Simulation summary

We ran r2SCAN+rVV10 on Ni4AgSb (space group C2/m) and found that its mean density of states in a window of roughly ±0.2 eV centred on EF is 0.795 states/eV per atom. We ran PBEsol on Ga2Sb (space group P63/mmc, no. 194) (remark: doubtful) and found that its mean density of states in a window of roughly ±0.2 eV centred on EF is 0.400 states/eV per atom. When RuIr5 (space group Cmmm, no. 65) (+3% (001) biaxial strain) is calculated with WC, the mean density of states in a window of roughly ±0.2 eV centred on EF is 0.945 states/eV per atom. When Ag3Pd (space group Pm-3m, no. 221) is calculated with HSE06 (remark: doubtful), the mean density of states in a window of roughly ±0.2 eV centred on EF is 0.212 states/eV per atom and the mean magnitude of the group velocity on the Fermi surface is 10.90 10⁵ m/s.